rVV10 gives a neutral germanium monovacancy (V_Ge) (site 2 of 3) in Ge3Bi2Te6 (space group Cm, monoclinic) (33 atoms per supercell) a mean outward displacement of first-shell atoms from the defect site of -0.049 Å and a maximum atomic displacement in the host lattice of 0.199 Å. PBEsol gives a neutral vanadium monovacancy (v_V) in TaSbV2O10 (space group P4, tetragonal) (28 atoms per supercell) a mean outward displacement of first-shell atoms from the defect site of -0.264 Å and a maximum atomic displacement in the host lattice of 0.663 Å. PBE gives a neutral titanium-on-zirconium antisite (Ti_Zr) in ordered Zr0.5Ti0.5O2 (space group Pnc2, orthorhombic) (24 atoms per supercell) a mean outward displacement of first-shell atoms from the defect site of -0.090 Å and a maximum atomic displacement in the host lattice of 0.150 Å. PBEsol gives a neutral Fe vacancy (next to 8 Fe) in MnFe3 (space group P4/mmm) (32-atom cell) a mean outward displacement of first-shell atoms from the defect site of -0.059 Å and a maximum atomic displacement in the host lattice of 0.059 Å. r²SCAN predicts that a neutral titanium monovacancy (V_Ti) (next to 6 N) in Ti5CN4 (space group C2/m, monoclinic) (30 atoms per supercell) has a mean outward displacement of first-shell atoms from the defect site of 0.092 Å and a maximum atomic displacement in the host lattice of 0.126 Å. PBE+D3(BJ) predicts that a neutral selenium-on-sulfur antisite (Se_S) in ordered GaSe0.75S0.25 (space group P3m1, trigonal) (32 atoms per supercell) has a mean outward displacement of first-shell atoms from the defect site of 0.036 Å and a maximum atomic displacement in the host lattice of 0.037 Å. PBEsol predicts that a neutral Zn-on-Sn antisite in ZnSnSb2 (space group I-42d) (32-atom cell) has a mean outward displacement of first-shell atoms from the defect site of -0.185 Å and a maximum atomic displacement in the host lattice of 0.186 Å. PBEsol gives a neutral copper monovacancy (V_Cu) (8-fold site) in NiCu3Al4 (space group Pmmm, orthorhombic) (32 atoms per supercell) a mean outward displacement of first-shell atoms from the defect site of -0.088 Å and a maximum atomic displacement in the host lattice of 0.100 Å.